Computed values

| compound | space group | case | functional | remark | result | measured |
|---|---|---|---|---|---|---|
| Ni2CuSn | Ama2 | (100) surface, 4.3 Å film | RPBE | - | electron work function 4.3 eV | - |
| ZnGeBr₆ | R3 | - | PBE+D3(BJ) | - | calculated Eg (direct) 1.440 eV | - |
| CdSc2O4 | R3m | In substituting for Cd (4-fold site), 1 in 4 | PBEsol | - | cell parameter a 6.314 Å; c lattice constant 16.20 Å; average bond length at the dopant site (4 nearest neighbors) 2.146 Å; per-atom volume change ΔV/V0 0.982 % | - |
| Hf₃TiSe₈ | C2/m | - | PBE+D3(BJ) | - | volume per atom 23 A^3/atom | - |
| Ga₃AsSb₂ (100) | I4̄m2 | 4.2 Å film | PET-OMat-S+D3(BJ) (machine-learned potential) | - | E_surf 0.6 J/m2 | - |
| GaN | Cmc2₁ | Al_Ga, under +1.2% of biaxial strain in the (11-20) plane, 1 in 16 | HSE06@PBE | - | calculated largest energy gap near the Fermi level 3.286 eV; calculated E_LUMO − E_HOMO 3.286 eV | undoped GaN (2H, P63mc): band gap = 3.39 eV (300 K) |
| Si | - | sheet | PBEsol | - | average in-plane Young's modulus of the sheet 70.63 N/m | - |
| TaMoN₂ (101̄0) | P3̄m1 | 4.9 Å film | PBE | - | electron work function 4.7 eV | - |
| CaCdCl4 | C2/m | - | PBE+D3(BJ) | - | formation energy from the elements -1.9 eV/atom | - |
| BaMn₂As₂ (101) | I4/mmm | 3.7 Å film | PBE | not the ground state | electron work function 3.7 eV | - |
| YMnAl | - | (100)-oriented film, about 10 Å thick (on the ordered crystal's own axes) | PBE | - | electron work function 3.7 eV | - |
| WSe₂ | - | free-standing 2D crystal, under +1% of biaxial strain in its plane | PBE | - | electron affinity (EA) 3.7 eV | - |